Simulation summary

We ran optB88-vdW on scandium bismuth selenide (Sc5BiSe4) [Immm, No. 71] ((001) in-plane biaxial strain of -1%) and found that its DOS within ~0.2 eV of EF is 0.588 states/eV per atom.
We ran TM on titanium vanadium boride (TiVB2) [Amm2, No. 38] and found that its DOS within ~0.2 eV of EF is 0.462 states/eV per atom and its ⟨vF⟩ is 3.734 10⁵ m/s.
When D019 SnTi3 [P6_3/mmc, No. 194] (biaxially strained by +2% in the (0001) plane, cell otherwise fixed) is calculated with TASK (remark: doubtful: the average over energy may be far from the value at the Fermi level itself, and can even change the other way), the DOS within ~0.2 eV of EF is 1.004 states/eV per atom.
We ran r2SCAN on MoTiCN [R3m, No. 160] (at 9 GPa) and found that its DOS within ~0.2 eV of EF is 0.354 states/eV per atom and its ⟨vF⟩ is 5.704 10⁵ m/s.
We ran rMS-RPBEl on AgCu2Bi4 [R-3m] and found that its DOS within ~0.2 eV of EF is 0.443 states/eV per atom.
When CuPdAsO [P4/nmm, No. 129] is calculated with WC, the DOS within ~0.2 eV of EF is 0.535 states/eV per atom.
When Sc3Sn intermetallic [Pm-3m, No. 221] (lattice parameters set to Ti3Sn values) is calculated with OFR2, the DOS within ~0.2 eV of EF is 1.517 states/eV per atom and the ⟨vF⟩ is 2.190 10⁵ m/s.
We ran rev-vdW-DF2 on LaZn2GaAl intermetallic [Imm2, No. 44] and found that its DOS within ~0.2 eV of EF is 0.301 states/eV per atom.
When Ba2LiAg3In4 [P-4m2] is calculated with MS-PBEl, the DOS within ~0.2 eV of EF is 0.691 states/eV per atom.
When Al3In2N3P2 [R3m, No. 160] (lattice parameters set to Ga2Al3N3P2 values) is calculated with vdW-DF-cx, the DOS within ~0.2 eV of EF is 0.106 states/eV per atom.
When Hf2WPt [P4/mmm] is calculated with BEEF-vdW, the DOS within ~0.2 eV of EF is 0.684 states/eV per atom, the ⟨vF⟩ is 4.476 10⁵ m/s, the arithmetic mean of the Voigt and Reuss shear moduli is 68.63 GPa, the E_VRH is 182.5 GPa, the elastic modulus C11 is 256.4 GPa and the elastic modulus C12 is 159.4 GPa.
We ran PBEsol on Ca2HfNb3Ir4 intermetallic [C222, No. 21] (at 6 GPa) and found that its DOS within ~0.2 eV of EF is 0.372 states/eV per atom.
We ran SCAN+rVV10 on TiRuFeAl intermetallic [F-43m, No. 216] and found that its DOS within ~0.2 eV of EF is 0.814 states/eV per atom, its ⟨vF⟩ is 2.539 10⁵ m/s, its spin polarisation in the vicinity of the Fermi level is -73.23 % and its maximum spin magnetic moment on a single atom is 1.140 μ_B.
When MoWCo4Ni2 intermetallic [Cmmm, No. 65] is calculated with LDA, the DOS within ~0.2 eV of EF is 1.227 states/eV per atom.
When 211 MAX phase AlTa2C is calculated with PBEsol, the DOS within ~0.2 eV of EF is 0.343 states/eV per atom.
We ran PBEsol+D3(BJ) on Pu2Pd2In intermetallic [P4/mbm, No. 127] (remark: not the ground state) and found that its DOS within ~0.2 eV of EF is 3.187 states/eV per atom, its spin polarisation in the vicinity of the Fermi level is 81.98 % and its maximum spin magnetic moment on a single atom is 4.758 μ_B.
When HfZrCoSi2 [C2/m] is calculated with LDA, the DOS within ~0.2 eV of EF is 0.692 states/eV per atom.
When Cd3PdGa3Sn2 intermetallic [P-62m, No. 189] (lattice parameters set to Mg3PdGa3Sn2 values) is calculated with PBEsol (remark: doubtful), the DOS within ~0.2 eV of EF is 0.449 states/eV per atom.
We ran r2SCAN on gadolinium cobalt germanide (GdCoGe3) [I4mm, No. 107] and found that its DOS within ~0.2 eV of EF is 0.323 states/eV per atom, its spin polarisation in the vicinity of the Fermi level is -2.74 % and its maximum spin magnetic moment on a single atom is 6.788 μ_B.
When RuCo3Cu intermetallic [R3m, No. 160] is calculated with PBEsol, the DOS within ~0.2 eV of EF is 1.154 states/eV per atom, the spin polarisation in the vicinity of the Fermi level is -33.41 % and the maximum spin magnetic moment on a single atom is 1.653 μ_B.
When PdAuAg2Ga6 [P2] is calculated with r2SCAN, the DOS within ~0.2 eV of EF is 0.312 states/eV per atom.
When strontium aluminum hafnium oxide (SrAl2HfO6) [P-6m2, No. 187] is calculated with LDA, the DOS within ~0.2 eV of EF is 0.124 states/eV per atom.
When B1 CdO ((001) in-plane biaxial strain of +1.6%) is calculated with optB88-vdW, the DOS within ~0.2 eV of EF is 0.194 states/eV per atom and the ⟨vF⟩ is 2.172 10⁵ m/s.
When YGeTeO6 [P312, No. 149] is calculated with WC (remark: doubtful: the average over energy may be far from the value at the Fermi level itself, and can even change the other way), the DOS within ~0.2 eV of EF is 0.485 states/eV per atom.
When yttrium nickel phosphide (YNi2P2) [P4/nmm, No. 129] (lattice parameters set to YIr2P2 values) is calculated with SCAN, the DOS within ~0.2 eV of EF is 0.386 states/eV per atom.
We ran PBEsol on calcium gold cadmium germanide (CaAuCdGe2) [I-4m2, No. 119] and found that its DOS within ~0.2 eV of EF is 0.206 states/eV per atom.
We ran PBEsol on FePd6Ir intermetallic [P4/mmm, No. 123] and found that its DOS within ~0.2 eV of EF is 1.322 states/eV per atom, its spin polarisation in the vicinity of the Fermi level is -6.15 %, its maximum spin magnetic moment on a single atom is 3.215 μ_B and its orbital contribution to the magnetic moment of the most magnetic element is 0.027 μ_B.
When zirconium vanadium antimonide (ZrVSb) [I4/mmm, No. 139] is calculated with rSCAN, the DOS within ~0.2 eV of EF is 0.577 states/eV per atom.
We ran optPBE-vdW on zincblende VS and found that its DOS within ~0.2 eV of EF is 0.542 states/eV per atom, its ⟨vF⟩ is 4.006 10⁵ m/s, its spin polarisation in the vicinity of the Fermi level is -7.11 % and its maximum spin magnetic moment on a single atom is 2.023 μ_B.
We ran LDA on praseodymium zinc silicide (Pr2ZnSi) [P4/mmm, No. 123] (remark: doubtful) and found that its DOS within ~0.2 eV of EF is 5.404 states/eV per atom.
We ran TM on Fe2PtCu2Ni2 intermetallic [C2/m, No. 12] and found that its DOS within ~0.2 eV of EF is 0.791 states/eV per atom, its spin polarisation in the vicinity of the Fermi level is -58.43 % and its maximum spin magnetic moment on a single atom is 2.860 μ_B.
When SrPt2GaAl intermetallic [I-4m2, No. 119] is calculated with r2SCAN, the DOS within ~0.2 eV of EF is 0.439 states/eV per atom.